Calculated properties

a-InGaZnO4, In atom (with a share of the trapped electrons; neighbours O at 2.07, 2.19, 2.37, 2.37 and 2.46 Å; nearest metal Zn at 2.71 Å; 2.0 Å from the defect) at an O vacancy (charge 0; the missing O was bonded to 1 In and 3 Zn; nearest metals Zn at 1.7 Å, Zn at 1.9 Å, In at 2.0 Å, Zn at 2.5 Å and Ga at 3.5 Å) | LAK ΔSCF on r2SCAN geometries (remark: not checked against measurements; a learned potential made the glass; it may ionize in a larger cell) | XPS chemical shift ΔEb of the In 3d level relative to its mean in the defect-free film -0.77 eV